Formula, Method, Remark, Result
amorphous Si0.55Mg0.25B0.2O0.58N0.71, r²SCAN with HSE06's shift, a learned potential made the glass, calculated Tauc gap 4.95 eV; refractive index at 633 nm 1.796
amorphous Ge18Sb6Se76, r²SCAN with HSE06's shift, "a learned potential made the glass; this method failed a lab check: Tauc gap, between like materials", calculated Tauc gap 1.62 eV
amorphous HfO2-Y2O3-Al2O3 (molar ratio 58.2:27:14.9), r²SCAN with HSE06's shift, a learned potential made the glass, calculated Tauc gap 5.62 eV; refractive index at 633 nm 1.982
amorphous Al54Y32Sr14 oxynitride with 12% N, r²SCAN with HSE06's shift, a learned potential made the glass, calculated Tauc gap 4.62 eV; refractive index at 633 nm 1.855